Calculated properties

t-phase ZrO$_{2}$ (P42/nmc) with 12.5% Eu (cation-site basis) and 3.12% compensating O vacancies (O-site basis), zero pressure, one Zr$_{28}$Eu$_{4}$O$_{62}$ SQS by r2SCAN+rVV10 -> effective coordination number around Eu 7.8, mean bond length around Eu 2.371 Å, effective coordination number around Zr 6.7, mean bond length around Zr 2.153 Å, effective coordination number around O 3.4, mean bond length around O 2.173 Å